ωB97M-V//r2SCAN+rVV10 gives the reaction O-H* + HfCpCl3 → O-Hf(C5H5)Cl2* + HCl (HfCpCl3 = trichloro(cyclopentadienyl)hafnium) at a full inhibitor layer of acetic acid (bound by AcOH + OH* → C2H3O2* + H2O; 3.4 per nm²) on OH-terminated amorphous SiO$_{2}$ (4.1 OH nm⁻²) (surface cell area 1.45 nm²) (remark: not checked against measurements; an unconfirmed saddle; one patch of a glass that a learned potential made; the slab has a lower form) an apparent activation energy relative to the separated reactants of 0.48 eV, an activation barrier from the adsorbed state of 1.49 eV and a change in transition-state energy on inhibition, inhibited minus uninhibited, most favourable site on each surface of 0.83 eV.
optB88-vdW//r2SCAN+rVV10 predicts that the reaction HfCp(NMe2)3 → C11H22HfN3* + H* (by C-H scission; HfCp(NMe2)3 = (cyclopentadienyl)tris(dimethylamido)hafnium) at a full inhibitor layer of diethyl sulfide (bound by Et2S → C2H5S* + C2H5*; 2.5 per nm²) on clean ruthenium (0001) surface (surface cell area 1.57 nm²) (remark: not checked against measurements; an unconfirmed saddle; the inhibitors move aside, over an unknown barrier) has an apparent activation energy relative to the separated reactants of 0.16 eV, an activation barrier from the adsorbed state of 1.26 eV and a change in transition-state energy on inhibition, inhibited minus uninhibited, most favourable site on each surface of 2.33 eV.